Simulation summary

We ran SCAN on B2 CaPd (remark: doubtful) and found that its average Fermi velocity is 5.035 10⁵ m/s.

We ran DFT-r2SCAN on TiMoN2 [P-3m1, #164] and found that its average Fermi velocity is 4.036 10⁵ m/s.